Simulation summary

HSE06 gives MgPd2Ag (P4/mmm, #123) a ΔEf of -0.56 eV atom⁻¹.
HSE06 gives Fr2KAsH2F4 (I4/mmm, #139) a ΔEf of -1.63 eV atom⁻¹.
GGA-PBEsol predicts that MgLaCoAl2 (P4/mmm) has a ΔEf of -0.34 eV atom⁻¹.
GGA-PBEsol predicts that Sc2HfO5 (Cmcm, #63) has a ΔEf of -3.60 eV atom⁻¹.
HSE06 predicts that ZrCuNi3Ga (R3m, #160) has a ΔEf of -0.33 eV atom⁻¹.
PET-OMat-S (machine-learned potential) gives SrBaSi (P4_2/mmc, #131) a ΔEf of -0.29 eV atom⁻¹.
HSE06 gives Hf2RuN3 (Immm, #71) a ΔEf of -1.13 eV atom⁻¹.
rVV10 gives GeSb2S4 (R-3m) a ΔEf of -0.37 eV atom⁻¹.
HSE06 gives AlNO4 (P2_1, #4) a ΔEf of -1.00 eV atom⁻¹.
r²SCAN predicts that CuPdP (P4/nmm, #129) has a ΔEf of -0.18 eV atom⁻¹.
PET-OMAD-S (machine-learned potential) gives Au2ZnSiTe4 (I-4) a ΔEf of -0.06 eV atom⁻¹.
rev-vdW-DF2 gives Ba3SrN4I2 (P1, #1) (remark: doubtful: it includes the strain energy of another functional's geometry) a ΔEf of -1.22 eV atom⁻¹.
GGA-PBEsol predicts that SrZnO2 (Cmcm, #63) has a ΔEf of -2.15 eV atom⁻¹.
r2SCAN+SOC predicts that TiTaNbRu3 (P3m1, #156) has a ΔEf of -0.47 eV atom⁻¹.
r²SCAN predicts that InAl2P2N (P3m1, #156) has a ΔEf of -0.57 eV atom⁻¹.
r²SCAN predicts that KNaTl2Cl4 (P2/m, #10) has a ΔEf of -1.65 eV atom⁻¹.